DFT results

With DFT-HSE06, we obtain for a 2D sheet of Ge2Sc2Se5 [P-3m1, No. 164] (2 layers) an E_vac − E_VBM of 6.00 eV.